First-principles data

| Compound | Symmetry | System | Method | Remark | Substitution energy E_sub [eV] |
|---|---|---|---|---|---|
| Pd₁₂Ag₃Ga | P4/mmm | substitutional Pt impurity at the Ag site (site 1 of 2), 1 in 6 | optPBE-vdW | doubtful: it includes the strain energy of another functional's geometry | 0.0 |
| Ag₃CuIn₄Te₈ | P-4 | substitutional As impurity at the Te site (next to 1 Ag, 1 Cu and 2 In), 1 in 16 | GGA-PBEsol | - | 0.8 |
| A15 Nb3Pt | Pm-3n | Li substituting for Nb, 1 in 24 | rMS-RPBEl | doubtful: it includes the strain energy of another functional's geometry | 0.9 |
| Ga5Al3N6As2 | P3m1 | Ge substituting for As (next to 4 Ga), 1 in 6 | r²SCAN | doubtful | 0.3 |